| Compound | Symmetry | System | Theory | Remark | Relative energy taking the P4/mmm atomic ordering with 67% unlike-species pairs as zero [meV atom⁻¹] |
|---|---|---|---|---|---|
| RuPtAl2 | Pmmm | P4/mmm order with 33% unlike pairs | PET-MAD-S 1.6 (machine-learned potential) | - | 26.06 |
| orthorhombic Fe2AlGe (iron aluminum germanide) | Pmmm | P4/mmm order with 33% unlike pairs | RPA@r2SCAN | doubtful: it includes the strain energy of another functional's geometry | -16.21 |